| compound | system | theory | remark | result |
|---|---|---|---|---|
| gaseous HfF(NMe2) | name: (dimethylamido)fluorohafnium | ωB97M-V//ωB97X-D3(BJ) | - | spin multiplicity of the ground state 1 |
| gaseous SnOCl⁺ | rearranged, cation of: chlorooxotin | ωB97M-V//ωB97X-D3(BJ) | - | spin multiplicity of the ground state 1 |
| gaseous MoO(OH)2⁻ | anion of: dihydroxooxomolybdenum | ωB97M-V//ωB97X-D3(BJ) | - | spin multiplicity of the ground state 2 |
| gaseous MoClI⁻ | anion of: chloroiodomolybdenum | ωB97M-V//ωB97X-D3(BJ) | - | spin multiplicity of the ground state 6 |
| gaseous PtOCl2(CO) | - | ωB97M-V//ωB97X-D3(BJ) | - | ground-state spin multiplicity 3 |
| gaseous OsS3⁻ | anion of: osmium trisulfide | ωB97M-V//ωB97X-D3(BJ) | - | spin multiplicity of the ground state 2 |
| gaseous Rh(EtCp)(CO) | name: carbonyl(ethylcyclopentadienyl)rhodium | ωB97M-V//ωB97X-D3(BJ) | a ground state's spin is unsure | spin multiplicity of the ground state 1 |
| gaseous Rh(NH2)(chd)⁻ | anion of: amido(1,3-cyclohexadiene)rhodium | ωB97M-V//ωB97X-D3(BJ) | - | spin multiplicity of the ground state 2 |
| gaseous MoCpMe(CO) | name: carbonyl(cyclopentadienyl)(methyl)molybdenum | ωB97M-V//ωB97X-D3(BJ) | a ground state's spin is unsure | spin multiplicity of the ground state 3 |
| gaseous InMe2 | - | ωB97M-V//PBE0-D3(BJ) | - | ground-state spin multiplicity 2 |
| gaseous HfF(OH)2⁻ | anion of: fluorodihydroxohafnium | ωB97M-V//ωB97X-D3(BJ) | - | spin multiplicity of the ground state 1 |
| gaseous AlMe(AsH3) | name: (arsine)(methyl)aluminium | ωB97M-V//ωB97X-D3(BJ) | - | spin multiplicity of the ground state 1 |
| gaseous Ir(PF3)⁻ | anion of: (trifluorophosphine)iridium | ωB97M-V//ωB97X-D3(BJ) | a ground state's spin is unsure | spin multiplicity of the ground state 1 |
| gaseous Ta(NMe2)⁻ | anion of: (dimethylamido)tantalum | ωB97M-V//ωB97X-D3(BJ) | - | spin multiplicity of the ground state 4 |
| gaseous WHF⁻ | anion of: fluorohydridotungsten | ωB97M-V//ωB97X-D3(BJ) | a ground state's spin is unsure | spin multiplicity of the ground state 4 |
| gaseous In(NMe2)2⁻ | anion of: bis(dimethylamido)indium | ωB97M-V//ωB97X-D3(BJ) | - | spin multiplicity of the ground state 1 |